Calculated properties

yttrium platinum antimonide (Y₂Pt₉Sb) [P4/mmm] by r²SCAN -> plasma frequency 3.03 eV, rms Fermi velocity 3.61 ×10⁵ m/s, resistivity times mean free path 22.4 ×10⁻¹⁶ Ω m², lowest plasma frequency 2.88 eV, highest plasma frequency 3.10 eV, resistivity times mean free path along best axis 21.9 ×10⁻¹⁶ Ω m²
Sr3MoN4 [Pmn21] by r²SCAN -> elastic constant (C11) 110 GPa, elastic constant (C12) 83.0 GPa, elastic constant (C13) 62.6 GPa, elastic constant (C22) 116 GPa, elastic constant (C23) 61.4 GPa, elastic constant (C33) 77.9 GPa
alpha′H-C2S by r²SCAN -> electron mass (along a) 0.44 m_e, electron mass (along c) 0.46 m_e, electron mass (along b) 0.50 m_e
zircon terbium vanadate by r2SCAN shifted to the HSE06 gap -> refractive index at 589 nm (across c) 2.02, refractive index at 589 nm (along c) 2.20
potassium neptunium oxide (KNp₄O₁₂) [C2/m] by r2SCAN+U -> magnetic moment 0.0 μB per atom
strontium nickel phosphide (SrNi₄P₂) [Cmmm] by r²SCAN -> colour CIELAB (L*) 77, colour CIELAB (a*) -2, colour CIELAB (b*) 4, colour CIELAB (C*) 5
intermetallic Y₂Ga₃Sn₃ [Pmmm] by r²SCAN -> bulk modulus 67 GPa
K₄Na₂Pd(HIO₆)₂·8H₂O [P1̄] by r²SCAN -> shear modulus 10.6 GPa, Young's modulus 28.9 GPa, Poisson ratio 0.36, density 2.96 g/cm³, hydrostatic bulk modulus 34.3 GPa, universal anisotropy index 2.5
In₃AsTe₃ [Cm] by r2SCAN+rVV10 -> bulk modulus 34 GPa
C₃₈H₃₂O₄Si₄ [P1̄] by r2SCAN+rVV10 -> electron mass (at 24° from [101]) 1.4 m_e, electron mass (at 14° from [10−1]) 2.0 m_e, electron mass (at 11° from the normal to the ac plane) 3.8 m_e
Tl₂HfI₂Br₄ [C2/m] by r2SCAN+rVV10 -> electrons per atom (filled shells, Tl 6s) 2.0, band centre from the valence band top (filled shells, Tl 6s) -3.68 eV, electrons per atom (filled shells, Tl 6p) 0.8, electrons per atom (filled shells, Hf 5d) 2.5, electrons per atom (filled shells, I 5p) 5.2, band centre from the valence band top (filled shells, I 5p) -1.16 eV
V₃OI₇ [P3m1] by r2SCAN+U+rVV10 -> hole mass (in the ab plane) 0.50 m_e, hole mass (along c) 14 m_e
C₇H₁₂Cl₆N₆O₆ [C2] by r2SCAN+rVV10 -> calculated least direct gap 4.38 eV
Cs₈Sb₂Te [Immm] by r2SCAN+rVV10 -> nearest neighbours (Cs–Te) 3.78 Å, nearest neighbours (Cs–Sb) 3.85 Å, nearest neighbours (Cs–Cs) 3.87 Å
intermetallic Zr₂Ni₃Al₉ [C2/c] by r²SCAN -> mean Bader basin volume (Zr) 16.2 Å³, mean Bader basin volume (Ni) 24.9 Å³, mean Bader basin volume (Al) 11.2 Å³
intermetallic Ti₃NbSn₂ [Cmmm] by r²SCAN -> electrons per atom (filled shells, Ti 3d) 2.9, band centre from the Fermi level (filled shells, Ti 3d) -1.50 eV, electrons per atom (filled shells, Nb 4d) 4.5, band centre from the Fermi level (filled shells, Nb 4d) -1.56 eV, electrons per atom (filled shells, Sn 5s) 1.3, band centre from the Fermi level (filled shells, Sn 5s) -8.26 eV
intermetallic La₂Pt₄AgAl₃ [P4̄m2] by r²SCAN -> colour CIELAB (L*) 76, colour CIELAB (a*) 7, colour CIELAB (b*) 8, colour CIELAB (C*) 11
francium zinc fluoride (FrZn₂F₆) [P3̄1m] by r²SCAN -> states at Fermi level with spin-orbit coupling 0.53 per eV per atom
NiSbO₄ [I4₁md] by r2SCAN+U -> mean Bader basin volume (Ni) 7.7 Å³, mean Bader basin volume (Sb) 8.9 Å³, mean Bader basin volume (O) 11.8 Å³
intermetallic Pd₁₄AgBi [P4/mmm] by r²SCAN -> plasma frequency 3.52 eV, rms Fermi velocity 2.50 ×10⁵ m/s, resistivity times mean free path 11.4 ×10⁻¹⁶ Ω m², lowest plasma frequency 3.24 eV, highest plasma frequency 3.66 eV, resistivity times mean free path along best axis 10.8 ×10⁻¹⁶ Ω m²
intermetallic Sr₄Pt [Pm3̄m] by r²SCAN -> reflectance (450 nm) 27 %, reflectance (550 nm) 67 %, reflectance (633 nm) 69 %, reflectance (650 nm) 69 %
hafnium germanide (Hf₅Ge₄) [Pnma] by r²SCAN -> electrons per atom (filled shells, Hf 5d) 3.1, band centre from the Fermi level (filled shells, Hf 5d) -2.43 eV, electrons per atom (filled shells, Ge 4s) 1.3, band centre from the Fermi level (filled shells, Ge 4s) -9.37 eV, electrons per atom (filled shells, Ge 4p) 3.0, band centre from the Fermi level (filled shells, Ge 4p) -3.36 eV
rubidium cerium scandium selenide (Rb₂CeScSe₄) [P2/m] by r2SCAN+rVV10 -> distance to the next valence band of its spin 1.45 eV, distance to the valence top of the other spin 1.46 eV
SrGa2Si2O8 [P21/c] by r²SCAN -> mean Bader basin volume (Sr) 17.9 Å³, mean Bader basin volume (Ga) 8.7 Å³, mean Bader basin volume (Si) 2.8 Å³, mean Bader basin volume (O) 17.2 Å³